## triclinic Sr$_{4}$Y$_{2}$(Se$_{2}$)(P$_{2}$Se$_{6}$)Se$_{4}$ (#2)
DFT (r2SCAN) results
V/N: 31 Å³/atom

## tetragonal Fe$_{3}$Al$_{2}$ (#141)
revTPSS results
V/N: 12 Å³/atom

## AlHfVO6 (P21/m)
DFT (r2SCAN) results
V/N: 11 Å³/atom

## tetragonal TaVO$_{4}$ (#109)
r2SCAN+U results
V/N: 11 Å³/atom

## tetragonal Ti$_{4}$Mo (#87)
DFT (r2SCAN) results
V/N: 17 Å³/atom

## triclinic BiRuTaO$_{7}$ (#1)
r2SCAN+rVV10 results
V/N: 13 Å³/atom

## CuGa2VN4 (Pc)
DFT (r2SCAN) results
V/N: 11 Å³/atom

## monoclinic YGe$_{3}$N$_{5}$ (#4)
DFT (r2SCAN) results
V/N: 13 Å³/atom

## tetragonal Zr$_{3}$Co$_{2}$Pd$_{2}$Sn$_{3}$ (#119)
DFT (r2SCAN) results
V/N: 19 Å³/atom

## monoclinic LuZrO$_{3}$F (#4)
DFT (r2SCAN) results
V/N: 12 Å³/atom

## orthorhombic Rb$_{2}$PtCr$_{2}$Te$_{4}$ (#69)
r2SCAN+rVV10 results
V/N: 31 Å³/atom

## orthorhombic Sr$_{2}$AuHgGeAs (#51)
r2SCAN+rVV10 results
V/N: 25 Å³/atom